First-principles data

Task: estimate the hybrid DFT (HSE06) result for a Pt-on-vanadium substitution in zircon-type BiVO₄ (sublattice concentration 1/6) (remark: doubtful).
Answer: theoretical maximum bandgap in the neighbourhood of the Fermi energy 1.011 eV

Q: What does DFT (PBEsol) give for Mg₄Au₃Ga [P4/mmm, #123]?
A: The electronic density of states near the Fermi level (within about 0.4 eV) is 0.276 states/eV per atom.

Q: What does DFT (r2SCAN) give for Ag2Ga2SSe3 [C2]?
A: The a is 12.29 angstrom, the b is 6.015 angstrom and the cell length c is 5.884 angstrom.

Task: estimate the OFR2 result for InGaAl₆As₆BiSb [Cm, #8] (remark: doubtful: it includes the strain energy of another functional's geometry).
Answer: heat of formation -0.34 eV atom⁻¹

Q: What does BLYP give for the (100) surface of MnRh2Sb [I4/mmm] (8.2 Å film)?
A: The magnetization M is 1.09 μ_B/atom.

Q: What does DFT (r2SCAN) give for a neutral interstitial C atom in Ca₂La₂Ru [P4/mmm, #123] (30-atom host supercell)?
A: The electronic density of states near the Fermi level (within about 0.4 eV) is 0.838 states/eV per atom.

Task: estimate the hybrid DFT (HSE06) result for ordered Mg₀.₅Hg₀.₅S [Pmc2₁, #26].
Answer: a 4.117 angstrom, b 7.060 angstrom, cell length c 6.680 angstrom, mass density 4.943 g/cc, average nearest-neighbor distance ⟨dNN⟩ 2.479 angstrom and shortest interatomic distance d_min 2.450 angstrom

Q: What does DFT (PBEsol) give for Ir₂Co₂NiAl₅(110) surface [P2/m, #10] (7.9 Å thin film)?
A: The electron work function is 4.48 eV.

Q: What does DFT (r2SCAN) give for Pt₂SnBi [P-6m2, #187]?
A: The a is 4.256 angstrom, the cell length c is 5.512 angstrom, the mass density is 13.79 g/cc, the average nearest-neighbor distance ⟨dNN⟩ is 2.757 angstrom and the shortest interatomic distance d_min is 2.697 angstrom.

Task: estimate the MS-PBEl result for CsScCdCl₆(11-20) surface [P312, #149] (10.0 Å thin film).
Answer: EA 3.62 eV

Q: What does WC give for the (010) surface of Sc6Cu5Zn [Cmmm] (20.5 Å film)?
A: The electron work function is 2.86 eV.

Q: What does PBEsol+SOC give for Fe₂Co₂PtNi(10-10) surface [P-3m1, #164] (3.5 Å thin film)?
A: The magnetization M is 1.74 μ_B/atom.